First-principles data

## amorphous InGaZnO4 (cooled at 3 K/ps), Zn atom (neighbours O at 1.93, 2.01 and 2.11 Å; H at 1.78 Å; nearest metal Ga at 2.79 Å; 1.66 Å from the defect) at an O vacancy holding one H (charge -1; as H on metal; the missing O was bonded to 2 In, 1 Ga and 1 Zn; nearest metals Zn at 1.7 Å, Ga at 1.7 Å, In at 2.0 Å, In at 2.3 Å and Zn at 3.2 Å)
HSE06 on r2SCAN geometries results
remark: such values missed their lab check; a learned potential made the glass; it may ionize in a larger cell; metals trap two of the electrons, and in HSE06 such forms are almost never as stable as charge +1
nuclear quadrupole coupling constant C_Q of ⁶⁷Zn: 16.5 MHz
EFG asymmetry parameter η: 0.67